## ordered Ta0.5Nb0.5N (space group P-6m2), (11-20) facet, 7.3 Å thick film
PBEsol results
workfunction: 4.29 eV

## ordered HfTa0.25Nb0.75N (space group I4mm)
PBEsol results
polycrystalline transverse sound velocity: 2.977 km s⁻¹
Debye temperature Θ_D from the average sound velocity: 412.2 K

## geikielite (MgTiO3) (space group R-3), Lu substituting for Ti, 1 in 8
MS1 results
total magnetization of the cell: 1 μ_B
maximum site-projected spin moment: 0.109 μ_B

## WCrN2 (space group R3m)
vdW-DF-cx results
remark: not the ground state
net magnetic moment μ: 0.55 μB/atom

## BiScSb2Te6 (space group Cm), neutral antimony-site vacancy (site 2 of 2), 30-atom simulation cell
r2SCAN results
theoretical max. energy gap near E_F: 0.937 eV
theoretical HOMO-LUMO gap: 0.000 eV

## Sr3NaSb2H (space group Immm)
PBEsol results
remark: without LO-TO splitting
maximum zone-center phonon frequency (no LO-TO splitting): 979 1/cm

## Al3IrCa3Si2 (space group P-62m), (10-10) facet, 17.8 Å thick film
HISS+SOC results
remark: doubtful: it includes the strain energy of another functional's geometry
surface energy per unit area: 1.09 J/m2

## Bi3SbS2Te4 (space group Pm)
PET-OMAD-S+D3(BJ) (machine-learned potential) results
mean atomic volume: 28.4 Å³/atom

## TiNb2SiC4 (space group P3m1), niobium-site vanadium (site 2 of 2), on 1 of 8 sublattice sites
r2SCAN results
average DOS within approximately ±0.4 eV of the Fermi level: 0.382 states/eV per atom

## AlGaHf (space group P4/nmm), (100) facet, 7.7 Å thick film
HSE06 results
theoretical band gap: 0.00 eV

## OsLa6I10 (space group P-1), neutral native osmium interstitial, 34-atom simulation cell, with respect to the elemental phases
PET-OMat-S+D3(BJ) (machine-learned potential) results
defect formation energy: 2.39 eV

## TiSi (space group Cmmm)
HSEsol results
theoretical band gap: 0.00 eV
experimental value: TiSi (Pnma): band gap = 0 eV (metallic, no gap)

## AlFeMgO4 (space group Imma), neutral magnesium-site vacancy, 28-atom simulation cell
r2SCAN results
theoretical max. energy gap near E_F: 1.266 eV
theoretical HOMO-LUMO gap: 0.172 eV

## Sn2Pt (space group P21/c), (010) facet, 9.9 Å thick film
PBEsol results
surface energy per unit area: 0.95 J/m2

## Ga4P3Sb (space group I-42m)
PBEsol results
E_f: -0.30 eV atom⁻¹

## Ti5WZn2 (space group I4/mmm)
r2SCAN+SOC results
average DOS within approximately ±0.2 eV of the Fermi level: 1.278 states/eV per atom

## Bi2GaZr3Ta3 (space group P-62m)
PBEsol results
remark: doubtful: the cell's symmetry or starting geometry may have kept it from a lower structure
E_f: -0.19 eV atom⁻¹

## Al10CuCoW4 (space group Pmmm)
r2SCAN results
average DOS within approximately ±0.4 eV of the Fermi level: 0.226 states/eV per atom
spin polarisation near the Fermi level: -40.72 %
maximum site-projected spin moment: 1.813 μ_B

## PtZr6Sb2 (space group P31m), antimony-site indium, on 1 of 12 sublattice sites
PBEsol results
energy of substitution: 1.48 eV

## TiTe5 (space group Cmcm), freestanding sheet, number of layers: 1
HSE06+D3(BJ) results
remark: doubtful: it includes the strain energy of another functional's geometry
E_f: -0.22 eV atom⁻¹

## SnNi2Ce2 (space group Immm), (001) facet, 7.7 Å thick film
PBEsol results
average DOS within approximately ±0.2 eV of the Fermi level: 2.585 states/eV per atom
spin polarisation near the Fermi level: 68.61 %
maximum site-projected spin moment: 0.806 μ_B

## NiPt4Fe4 (space group I4/mmm)
HISS results
net magnetic moment μ: 1.64 μB/atom

## AuSn (space group Pm-3m)
r2SCAN-L results
average DOS within approximately ±0.2 eV of the Fermi level: 0.430 states/eV per atom
avg. Fermi velocity v_F: 12.56 10⁵ m/s

## ordered Hf0.25Zr0.25Ti0.5FeIrGa (space group I-42m)
PET-OMat-S (machine-learned potential) results
bulk modulus B_0: 195 GPa